Calculated properties

We ran r2SCAN+rVV10 on amorphous Si oxynitride with 18% N (remark: a learned potential made the glass) and found that its mass density (ρ) is 2.419 g/cm³, its E is 97.5 GPa, its mean cation coordination number is 3.98, its mean bond length is 1.648 Å and its energy of formation ΔE_f is -2.54 eV/atom. When non-crystalline Si0.64B0.36O1.46N0.24 is calculated with r2SCAN+rVV10 (remark: a learned potential made the glass), the mass density (ρ) is 2.166 g/cm³, the E is 62.2 GPa, the mean cation coordination number is 3.60, the mean bond length is 1.567 Å and the energy of formation ΔE_f is -2.51 eV/atom. We ran r2SCAN+rVV10 on non-crystalline SiO2-La2O3-ZrO2 (molar ratio 67.5:25:7.5) (remark: a learned potential made the glass) and found that its mass density (ρ) is 4.383 g/cm³, its E is 78.1 GPa, its mean cation coordination number is 5.43, its mean bond length is 2.137 Å and its energy of formation ΔE_f is -3.37 eV/atom. We ran r2SCAN+rVV10 on non-crystalline Si0.48Al0.36Zr0.16O0.73N0.73 (remark: a learned potential made the glass) and found that its mass density (ρ) is 3.446 g/cm³, its E is 162 GPa, its mean cation coordination number is 4.39, its mean bond length is 1.850 Å and its energy of formation ΔE_f is -2.14 eV/atom. We ran r2SCAN+rVV10 on non-crystalline SiO2-Y2O3-Al2O3 (molar ratio 83.7:10.5:5.8) (remark: a learned potential made the glass) and found that its mass density (ρ) is 2.851 g/cm³, its E is 76.0 GPa, its mean cation coordination number is 4.37, its mean bond length is 1.808 Å and its energy of formation ΔE_f is -3.13 eV/atom. We ran r2SCAN+rVV10 on non-crystalline Si0.62B0.32Zr0.06O0.62N0.82 (remark: a learned potential made the glass) and found that its mass density (ρ) is 2.790 g/cm³, its E is 149 GPa, its mean cation coordination number is 3.77, its mean bond length is 1.670 Å and its energy of formation ΔE_f is -1.75 eV/atom. When amorphous Si52Al29Y19 oxynitride with 20% N is calculated with r2SCAN+rVV10 (remark: a learned potential made the glass), the mass density (ρ) is 3.354 g/cm³, the E is 126 GPa, the mean cation coordination number is 4.59, the mean bond length is 1.893 Å and the energy of formation ΔE_f is -2.78 eV/atom. When amorphous As27Ge5Se68 is calculated with r2SCAN+rVV10 (remark: a learned potential made the glass), the mass density (ρ) is 4.314 g/cm³, the E is 14.1 GPa, the ⟨CN⟩ is 2.37, the mean bond length is 2.408 Å and the energy of formation ΔE_f is -0.0425 eV/atom. When a-Co64Ni15B14Ge7 is calculated with DFT-r2SCAN (remark: a learned potential made the glass), the mass density (ρ) is 8.493 g/cm³, the ⟨CN⟩ is 12.0, the mean bond length is 2.436 Å and the energy of formation ΔE_f is 0.0458 eV/atom. We ran DFT-r2SCAN on a-Fe62P17Co14Ni7 (remark: a learned potential made the glass) and found that its mass density (ρ) is 7.433 g/cm³, its ⟨CN⟩ is 12.4, its mean bond length is 2.548 Å and its energy of formation ΔE_f is -0.0959 eV/atom. We ran r2SCAN+rVV10 on non-crystalline Se55Ga30Ge15 (remark: a learned potential made the glass) and found that its mass density (ρ) is 4.783 g/cm³, its E is 35.4 GPa, its ⟨CN⟩ is 3.18, its mean bond length is 2.480 Å and its energy of formation ΔE_f is -0.452 eV/atom. We ran r2SCAN+rVV10 on non-crystalline Hf0.72Si0.28O0.8N0.8 (remark: a learned potential made the glass) and found that its mass density (ρ) is 8.163 g/cm³, its E is 154 GPa, its mean cation coordination number is 5.38, its mean bond length is 2.050 Å and its energy of formation ΔE_f is -2.48 eV/atom. We ran r2SCAN+rVV10 on non-crystalline ZnO-GeO2-SnO2 (molar ratio 53:30:17) (remark: a learned potential made the glass) and found that its mass density (ρ) is 5.369 g/cm³, its E is 90.4 GPa, its mean cation coordination number is 4.65, its mean bond length is 1.945 Å and its energy of formation ΔE_f is -1.68 eV/atom. When amorphous Ge36In9Se55 is calculated with r2SCAN+rVV10 (remark: a learned potential made the glass), the mass density (ρ) is 4.961 g/cm³, the E is 29.5 GPa, the ⟨CN⟩ is 3.12, the mean bond length is 2.546 Å and the energy of formation ΔE_f is -0.238 eV/atom. We ran r2SCAN+rVV10 on non-crystalline TiO2-La2O3-HfO2 (molar ratio 58.5:17:24.6) (remark: a learned potential made the glass) and found that its mass density (ρ) is 5.963 g/cm³, its E is 111 GPa, its mean cation coordination number is 6.39, its mean bond length is 2.179 Å and its energy of formation ΔE_f is -3.58 eV/atom. We ran a learned potential on amorphous Ge18Te45.9S36.1 and found that its mass density (ρ) is 4.276 g/cm³, its number density is 30.93 atoms/nm³ and its ⟨r⟩ is 2.475. When amorphous Pb10Te90 oxide is calculated with r2SCAN+rVV10 (remark: a learned potential made the glass), the mass density (ρ) is 5.841 g/cm³, the E is 42.0 GPa, the mean cation coordination number is 4.27, the mean bond length is 2.061 Å and the energy of formation ΔE_f is -1.11 eV/atom. When a-Cu64La25Au11 is calculated with DFT-r2SCAN (remark: a learned potential made the glass), the mass density (ρ) is 8.595 g/cm³, the mean bond length is 2.914 Å and the energy of formation ΔE_f is -0.210 eV/atom. We ran DFT-r2SCAN on a-Zr50B20Mo15W15 (remark: a learned potential made the glass) and found that its mass density (ρ) is 8.463 g/cm³, its ⟨CN⟩ is 11.8, its mean bond length is 2.923 Å and its energy of formation ΔE_f is -0.0300 eV/atom. When non-crystalline Al2O3-SiO2 (molar ratio 53.8:46.2) is calculated with r2SCAN+rVV10 (remark: a learned potential made the glass), the mass density (ρ) is 2.934 g/cm³, the E is 117 GPa, the mean cation coordination number is 4.43, the mean bond length is 1.761 Å and the energy of formation ΔE_f is -3.11 eV/atom. When non-crystalline Te56Sb26Si18 is calculated with r2SCAN+rVV10 (remark: a learned potential made the glass), the mass density (ρ) is 5.116 g/cm³, the E is 19.3 GPa, the ⟨CN⟩ is 2.68, the mean bond length is 2.705 Å and the energy of formation ΔE_f is 0.0185 eV/atom. When non-crystalline In10Sb30Se50Te10 is calculated with r2SCAN+rVV10 (remark: a learned potential made the glass), the mass density (ρ) is 5.376 g/cm³, the E is 20.8 GPa, the ⟨CN⟩ is 2.86, the mean bond length is 2.704 Å and the energy of formation ΔE_f is -0.250 eV/atom. When non-crystalline Si0.61Al0.39O1.31N0.33 is calculated with r2SCAN+rVV10 (remark: a learned potential made the glass), the mass density (ρ) is 2.693 g/cm³, the E is 126 GPa, the mean cation coordination number is 4.10, the mean bond length is 1.719 Å and the energy of formation ΔE_f is -2.59 eV/atom. When non-crystalline Al0.54Si0.46O0.71N0.68 is calculated with r2SCAN+rVV10 (remark: a learned potential made the glass), the mass density (ρ) is 2.941 g/cm³, the E is 170 GPa, the mean cation coordination number is 4.10, the mean bond length is 1.780 Å and the energy of formation ΔE_f is -2.09 eV/atom. We ran r2SCAN+rVV10 on non-crystalline SiO2-ZnO-Ga2O3-WO3 (molar ratio 33.5:32.4:11.7:22.3) (remark: a learned potential made the glass) and found that its mass density (ρ) is 4.304 g/cm³, its E is 55.8 GPa, its mean cation coordination number is 4.31, its mean bond length is 1.820 Å and its energy of formation ΔE_f is -2.26 eV/atom. We ran DFT-r2SCAN on a-Fe39Co31B20Cr10 (remark: a learned potential made the glass) and found that its mass density (ρ) is 7.578 g/cm³, its ⟨CN⟩ is 12.2, its mean bond length is 2.459 Å and its energy of formation ΔE_f is 0.0582 eV/atom. When non-crystalline PbO-Bi2O3-TiO2 (molar ratio 57.1:14.3:28.6) is calculated with r2SCAN+rVV10 (remark: a learned potential made the glass), the mass density (ρ) is 7.633 g/cm³, the E is 42.5 GPa, the mean cation coordination number is 4.83, the mean bond length is 2.240 Å and the energy of formation ΔE_f is -1.91 eV/atom. We ran DFT-r2SCAN on a-Cu45Zr19B18Ir18 (remark: a learned potential made the glass) and found that its mass density (ρ) is 10.20 g/cm³, its ⟨CN⟩ is 11.5, its mean bond length is 2.635 Å and its energy of formation ΔE_f is -0.231 eV/atom. We ran DFT-r2SCAN on a-Fe70B21P9 (remark: a learned potential made the glass) and found that its mass density (ρ) is 7.032 g/cm³, its ⟨CN⟩ is 11.9, its mean bond length is 2.450 Å and its energy of formation ΔE_f is -0.0677 eV/atom. When non-crystalline Si0.95Mg0.05O1.59N0.24 is calculated with r2SCAN+rVV10 (remark: a learned potential made the glass), the mass density (ρ) is 2.438 g/cm³, the E is 92.4 GPa, the mean cation coordination number is 4.02, the mean bond length is 1.666 Å and the energy of formation ΔE_f is -2.66 eV/atom. When non-crystalline Te41Ge33S26 is calculated with r2SCAN+rVV10 (remark: a learned potential made the glass), the mass density (ρ) is 4.547 g/cm³, the E is 22.4 GPa, the ⟨CN⟩ is 2.66, the mean bond length is 2.495 Å and the energy of formation ΔE_f is -0.0691 eV/atom. We ran r2SCAN+rVV10 on amorphous Ti90Te10 oxide (remark: a learned potential made the glass) and found that its mass density (ρ) is 4.141 g/cm³, its E is 113 GPa, its mean cation coordination number is 5.51, its mean bond length is 1.948 Å and its energy of formation ΔE_f is -3.06 eV/atom.